DFT results

Within vdW-DF-C09, an Al-for-Ga substitution (AlGa) (site 3 of 4) in monoclinic Ga8PAs7 (P2) (1 in 16) (remark: doubtful: it includes the strain energy of another functional's geometry) is found to have a ΔE_sub of -0.35 eV. trigonal SnTiS3Se (P3m1) was studied in r2SCAN+D3(BJ), where its formation energy equals -0.99 eV atom⁻¹. Within r²SCAN, a F-for-O substitution (FO) (next to 2 Al and 1 Pt) in tetragonal AlPtO4 (I41md) (1 in 16) is found to have a lattice parameter along the a axis of 6.301 Å, a lattice parameter c of 5.989 Å, a doped-site bond distance d_avg, averaged over the 3 nearest neighbours of 2.017 Å and a volumetric strain based on volume per atom of 0.670 %. Within r²SCAN, a B-for-C substitution (BC) (site 1 of 3) in hexagonal Ag2CO3 (P-6) (1 in 6) (remark: doubtful: the moment doesn't fit the electron count, so bands are partly filled on this k-mesh) is found to have a net spin magnetisation per cell of 0.778 Bohr magnetons and a maximum spin magnetic moment on a single atom of 0.056 Bohr magnetons. In substituting for Si (4-fold site) in Co3Si7 (Im-3m) (1 in 28) was studied in vdW-DF-cx (remark: doubtful: it includes the strain energy of another functional's geometry), where its ΔE_sub equals 0.91 eV. The (1 0 0) surface of tetragonal InPO4 (I-4) (5.2 Å film) was studied in GGA-PBEsol, where its specific surface energy equals 0.30 J/m2. A neutral H interstitial (H_{i}) in tetragonal AlZnY2 (P4/mmm) (32-atom cell, from the pure elements) was studied in vdW-DF2 (remark: doubtful: it includes the strain energy of another functional's geometry), where its ΔEf equals -0.19 eV. Within TASK, a thin film exposing the (100) face of Zn2BeTe3 (about 8 Å thick ({110} on the underlying cubic axes), with Se for the outermost Te) is found to have a valence band maximum below the vacuum level of 5.66 eV. Within LDA, tetragonal In12La3Ca (P4/mmm) is found to have an electronic density of states near the Fermi level (within about 0.4 eV) of 0.499 states/eV per atom. A neutral C vacancy (VC) (next to 6 Ta) in trigonal Ta3TiC2Sn2 (P3m1) (32-atom cell) was studied in r²SCAN, where its mean outward displacement of first-shell atoms from the defect site equals -0.072 Å and its displacement d_max of the most displaced host atom equals 0.078 Å. Within optPBE-vdW, the (10-10) surface of SrCu3Si2 (P63/mmc) (3.5 Å film) is found to have an electronic density of states near the Fermi level (within about 0.2 eV) of 0.248 states/eV per atom. Within PET-MAD-S 1.6+D3(BJ) (machine-learned potential), monoclinic Ga5InSe5S (Cm) is found to have an arithmetic mean of the Voigt and Reuss shear moduli of 19.70 GPa, a polycrystalline Young's modulus (Hill) of 49.36 GPa and a Voigt-Reuss-Hill Poisson ratio ν_VRH of 0.253. Ge substituting for Al (site 1 of 2) in Ga3Al2BAs6 (P3m1) (1 in 6) was studied in GGA-PBEsol (remark: doubtful), where its net spin magnetisation per cell equals 0.353 Bohr magnetons and its maximum spin magnetic moment on a single atom equals 0.039 Bohr magnetons. Within r²SCAN, In substituting for Pb in Pb2TiNbO6 (Fm-3m) (1 in 8) (remark: doubtful) is found to have an electronic density of states near the Fermi level (within about 0.4 eV) of 0.207 states/eV per atom. The (1 1 0) surface of tetragonal Al3Sc5 (P4/mmm) (8.8 Å film) was studied in LDA, where its electronic density of states near the Fermi level (within about 0.2 eV) equals 1.307 states/eV per atom. Within r²SCAN, monoclinic GaAl11Cu2Ti2 (C2/m) (middle pair) is found to have an electronic density of states near the Fermi level (within about 0.4 eV) of 0.324 states/eV per atom.